[HSE06@PBE] monoclinic AlAs5Ga7P3 [Pm, No. 6]: calculated band gap = 1.83 eV
[PBE] orthorhombic AgMo4 [Fmmm, No. 69], uniaxial strain ∥ [010]: +3%: lattice parameter a = 3.145 angstrom, b-axis length = 4.557 angstrom, c lattice constant = 22.84 angstrom, D_calc = 9.974 g cm⁻³, ⟨dNN⟩ = 2.695 angstrom, shortest center-to-vertex distance in the Mo coordination polyhedron = 2.677 angstrom
[PBEsol] monoclinic S3SiZn [Cc, No. 9] (remark: doubtful): electron effective mass = 0.48 m_e
[PET-OMat-S (machine-learned potential)] rhombohedral CdS2Zn [R3m, No. 160], -1.5% equibiaxial strain in (10-10), other strain components zero: lowest zone-centre optic mode frequency (negative when imaginary) = 51.12 1/cm
[MACE-MPA-0 (machine-learned potential)] Ca2CoAg [P4/mmm], -1% biaxial strain in the (001) plane: energy difference ΔE with respect to the unstrained lattice = 0.893 meV per atom, mean biaxial stress (tension positive) = -0.638 GPa
[SevenNet-l3i5 (machine-learned potential)] tetragonal Na2NbO6Ta [P4/m, No. 83]: lowest zone-centre optic mode frequency (negative when imaginary) = -124.0 1/cm
[HSE06@PBE] InSbSe3, sheet, on the lattice of BiSbSe3 (remark: doubtful): ionization potential = 5.66 eV
[PBE0] orthorhombic In2STe [Fmmm, No. 69], uniaxial strain ∥ [001]: -1.6%: calculated min. direct gap = 0.813 eV